First-principles data

With r2SCAN meta-GGA, we obtain for MoNb (#65) ((100)-plane biaxial strain: +1.5%) a wavenumber of the lowest-lying optical phonon at the Brillouin zone centre (negative if imaginary) of 192.6 1/cm.

Calculations on HgZnSSe (#160) with DFT (PBEsol) yield a wavenumber of the lowest-lying optical phonon at the Brillouin zone centre (negative if imaginary) of 36.03 1/cm.

With DFT (PBEsol), we obtain for half-Heusler SnNiTi (#216) a wavenumber of the lowest-lying optical phonon at the Brillouin zone centre (negative if imaginary) of 225.9 1/cm.

Calculations on GaScMgC2 (#115) with DFT (PBEsol) (remark: doubtful) yield a wavenumber of the lowest-lying optical phonon at the Brillouin zone centre (negative if imaginary) of -72.07 1/cm.

Calculations on WTaCN (#160) with MACE-MPA-0 (machine-learned potential) yield a wavenumber of the lowest-lying optical phonon at the Brillouin zone centre (negative if imaginary) of 45.76 1/cm.

With GFN1-xTB (tight binding), we obtain for SnSi3 (P-4m2) (-3% biaxial strain in the (001) plane) a wavenumber of the lowest-lying optical phonon at the Brillouin zone centre (negative if imaginary) of 66.89 1/cm.

Calculations on BiTlTe2 (#166) with DFT (PBE) yield a wavenumber of the lowest-lying optical phonon at the Brillouin zone centre (negative if imaginary) of 39.56 1/cm.

With PET-OMat-S (machine-learned potential), we obtain for PtCoAl (P3m1) a wavenumber of the lowest-lying optical phonon at the Brillouin zone centre (negative if imaginary) of 86.73 1/cm.

With DFT (PBEsol), we obtain for HfTiCN (#123) ([001] axis strained uniaxially by +0.8%) a wavenumber of the lowest-lying optical phonon at the Brillouin zone centre (negative if imaginary) of 222.3 1/cm.

With PET-OMat-S (machine-learned potential), we obtain for WGeSi (#107) (at a pressure of 12 GPa) a wavenumber of the lowest-lying optical phonon at the Brillouin zone centre (negative if imaginary) of 198.1 1/cm.

Calculations on HfZrN2 (P-3m1) with MACE-MPA-0 (machine-learned potential) yield a wavenumber of the lowest-lying optical phonon at the Brillouin zone centre (negative if imaginary) of 96.44 1/cm.

Calculations on a sheet of CrCl3 with MACE-MPA-0 (machine-learned potential) yield a wavenumber of the lowest-lying optical phonon at the Brillouin zone centre (negative if imaginary) of 102.7 1/cm.